Calculated properties

Compound & Space group & System & Method & Computed direct gap E_g,dir [eV] \\
\hline
HfZr3Se8 & P-4m2 & at 1 GPa & DFT-LDA & 0.193 \\